Computed values

1. bare RuAl (110) substrate, surface Ru atom (bonded to 6 Al and 4 Ru, and to I of the adsorbate; level with the adsorbate-free surface's top heavy atom; one of 6 alike) beside reacted TiI4 (split into I3Ti (on Al and Ru) and I (on Al and Ru)), coverage 1.00 per nm²: RPBE ΔSCF on r²SCAN+rVV10 geometries (remark: its lab check passed, but had no case like this; other products may be lower) Ru 3d5/2 binding energy shift relative to the substrate peak -0.12 eV